We ran PBE on a (100)-oriented orthorhombic PtGe surface (film 5.7 angstroms in thickness) (remark: doubtful: it includes the strain energy of another functional's geometry) and found that its specific surface energy is 1.19 J/m². We ran HSEsol on the (001) surface of rock-salt PbTe (Fm-3m) (12.9 Å film) (remark: doubtful: the k-points may have missed a band edge, or a crossing of bands) and found that its IP is 5.02 eV. Experimentally, PbTe (Fm-3m) has an ionisation energy of 5 eV (sum of gap and electron affinity). When a neutral O vacancy (site 1 of 2) in MgZnSn₂O₆ (R3, No. 146) (40-atom host supercell) is calculated with HSE06, the calculated largest spacing between adjacent energy levels near the Fermi level is 2.638 eV and the calculated occupied-unoccupied gap is 2.638 eV. When ZrSSe (P6̄m2, No. 187) is calculated with GFN1-xTB (tight binding) (remark: doubtful: it relaxed to a cell whose proportions differ from the given one's by over 8%), the D(E) averaged from about 0.4 eV below to about 0.4 eV above EF is 0.602 states/eV per atom.